the reaction MoO(NH)Cl* → MoOCl* + NH* on Mo/N-terminated β-Mo2N(001); RPBE//rev-vdW-DF2; activation barrier from the adsorbed reactant: 0.97 eV
reaction Mo(C6H6)* → Mo(cyclo[CCHCHCHCHCH])* + H* on Mo(321); harmonic transition-state theory on r²SCAN+rVV10//rev-vdW-DF2 (remark: the same calculation in rev-vdW-DF2 missed its lab check on barriers; the barrier may be far too high, as the path may not begin at the reactant's lowest pose); log10 of the forward rate constant in s⁻¹ (200 °C): 3.0; log10 of the forward rate constant in s⁻¹ (300 °C): 4.9; log10 of the forward rate constant in s⁻¹ (400 °C): 6.2; log10 of the backward rate constant in s⁻¹ (300 °C, per site at unit coverages): 0.0
electron-impact fragmentation of CHFI2 gas into the cation CHI2⁺ and the atomic anion F⁻; B2GP-PLYP-D3(BJ)//ωB97X-D3(BJ) (remark: not checked against measurements); thermochemical threshold energy at 0 K: 8.68 eV
the reaction AlHBr2* → AlBr2* + H* on Al-terminated γ-TiAl(110); harmonic transition-state theory on optB88-vdW//rev-vdW-DF2 (remark: the same calculation in rev-vdW-DF2 missed its lab check on barriers); log10 of the forward rate constant in s⁻¹ (200 °C): 11.6; log10 of the forward rate constant in s⁻¹ (300 °C): 11.9; log10 of the forward rate constant in s⁻¹ (400 °C): 12.1; log10 of the backward rate constant in s⁻¹ (300 °C, per site at unit coverages): 7.9; log10 of the reaction probability per collision from the gas (300 °C): 0.0
polar orthorhombic (Pca21) Hf0.5Zr0.5O2 with Sc on 6.25% of the cation sites and F on 3.12% of the anion sites, stress-free, one quasi-random Hf15Zr15Sc2O62F2 cell, uniform polarization reversal with oxygen crossing the cation planes, through Pbcm; r²SCAN+rVV10; volume per cation site (at the transition state): 32.75 Å³; theoretical band gap (at the transition state): 4.67 eV
gas-phase reaction Si(OMe)4 + NH3 → Si(NH2)(OMe)3 + MeOH; PBE0-D3(BJ); magnitude of the transition state's imaginary frequency: 1087 cm-1; N-H distance in the transition state (breaking bond): 1.257 Å; Si-O distance in the transition state (breaking bond): 1.976 Å; O-H distance in the transition state (forming bond): 1.215 Å; Si-N distance in the transition state (forming bond): 1.853 Å
Ag_4 on clean GaAs(110), lowest-energy structure found, unreacted with the surface; rev-vdW-DF2 (remark: the same calculation in r2SCAN+rVV10 missed its lab check; the flat form isn't level); binding energy per atom against isolated adatoms (positive if bound): 0.49 eV; energy per atom relative to the bulk metal: 0.66 eV; binding energy per atom against free atoms (positive if bound): 2.10 eV; energy to split into adsorbed clusters of 2 and 2 atoms: 0.23 eV
gaseous CuCp(SMe2), name: (cyclopentadienyl)(dimethyl sulfide)copper; B2GP-PLYP-D3(BJ)//ωB97X-D3(BJ) (remark: not checked against measurements); adiabatic ionization energy: 6.89 eV; adiabatic electron affinity (the anion is in loosely held pieces): 0.12 eV